Calculated properties

At the DFT (r2SCAN) level, LiScF4 [Cccm] shows a net magnetic moment of 0.00 μB/atom.